Within DFT-r2SCAN, sphalerite-type CdTe (+2.25% shear deformation between [001] and [110]) is found to have a nearest-neighbor distance averaged over all atoms of 2.834 Å, a shortest Cd–neighbor distance in the first coordination shell of 2.834 Å and a distance from cadmium to the furthest atom in its first coordination sphere of 2.846 Å.

MgPbSe4SnZn in #10 (using the MgZnPbSnS4 cell parameters) was studied in BEEF-vdW, where its D(E) averaged from about 0.2 eV below to about 0.2 eV above E_F equals 0.061 states/eV per atom.